Computed values

MgHgO2 (R-3m) by an optimally tuned hybrid (PBE-based) → tuned short-range exact-exchange mixing parameter 25.3 %, WF spread Ω for the orbital used to tune the hybrid 0.93 Å²